DFT results

Na2Ti3O7 (space group P21/m), (001) surface
functional: DFT-r2SCAN
surface energy: 0.49 J/m²

CaF$_2$(0 1 1) surface (space group Pnma)
functional: r2SCAN+rVV10
surface energy: 0.81 J/m²
lab value: CaF2 (Fm-3m): surface energy = 0.45 J/m² (experimental)

BaCaSiO$_4$(0 0 1) surface (space group P2$_1$2$_1$2$_1$)
functional: DFT-r2SCAN
surface energy: 0.82 J/m²

Li$_2$BiSbO$_6$(1 1 $\bar{1}$) surface (space group P2/c)
functional: DFT-r2SCAN
surface energy: 1.03 J/m²

wurtzite AlP(10$\bar{1}$0) surface
functional: r2SCAN+rVV10
surface energy: 1.04 J/m²

Pd$_2$Te$_3$(0001) surface (space group R$\bar{3}$m)
functional: r2SCAN+rVV10
surface energy: 0.35 J/m²

CdPtO$_2$(OH)$_2$(1 0 0) surface (space group C2/m)
functional: r2SCAN+rVV10
surface energy: 0.54 J/m²

MnTa$_3$O$_6$(0 1 1) surface (space group Immm)
functional: DFT-r2SCAN
surface energy: 0.88 J/m²

CaBi$_2$O$_4$(2 1 0) surface (space group P4$_2$/mbc)
functional: DFT-r2SCAN
surface energy: 0.53 J/m²

NaCu$_4$Zn$_5$Sn$_2$(1 0 2) surface (space group P4/mbm)
functional: DFT-r2SCAN
surface energy: 0.81 J/m²

Zn8I2O15 (space group P-31m), (11-24) surface
functional: DFT-r2SCAN
remark: may be polar
surface energy: 0.81 J/m²

RbV$_4$O$_{10}$(0 0 1) surface (space group C2/m)
functional: DFT-r2SCAN
surface energy: 0.23 J/m²

double perovskite Ca$_2$GaNbO$_6$(0 0 1) surface
functional: DFT-r2SCAN
surface energy: 1.33 J/m²

W$_{24}$N$_{47}$Br(1 $\bar{1}$ 0) surface (space group P1)
functional: DFT-r2SCAN
remark: perhaps lowered by a distortion
surface energy: 1.47 J/m²

YAgHfSe$_4$(1 1 0) surface (space group P4$_1$22)
functional: DFT-r2SCAN
surface energy: 0.47 J/m²

Y$_5$Ta$_2$O$_{12}$(1 1 $\bar{2}$) surface (space group C2/m)
functional: DFT-r2SCAN
surface energy: 0.98 J/m²

ThHfO4 (space group I41/a), (001) surface
functional: DFT-r2SCAN
surface energy: 1.32 J/m²

HoScRe$_3$Os(11$\bar{2}$2) surface (space group P6$_3$mc)
functional: DFT-r2SCAN
surface energy: 2.62 J/m²

B2 HfNi(1 1 0) surface (space group Pm$\bar{3}$m), spin polarisation off
functional: DFT-r2SCAN
surface energy: 1.72 J/m²

TaZnGa$_2$(0 1 0) surface (space group Cmmm)
functional: DFT-PBEsol
surface energy: 1.51 J/m²

MnCo$_5$Pt$_4$(1 1 $\bar{2}$) surface (space group C2/m)
functional: DFT-r2SCAN
surface energy: 1.80 J/m²

Ba$_4$Zn$_4$Ge$_{19}$(11$\bar{2}$0) surface (space group R3c)
functional: DFT-r2SCAN
surface energy: 0.81 J/m²

TlCu$_3$Al$_4$O$_{12}$(4 1 1) surface (space group Im$\bar{3}$)
functional: DFT-r2SCAN
remark: may be polar
surface energy: 1.70 J/m²

SrBiSbO$_6$(2$\bar{1}$$\bar{1}$2) surface (space group P312)
functional: DFT-r2SCAN
surface energy: 1.18 J/m²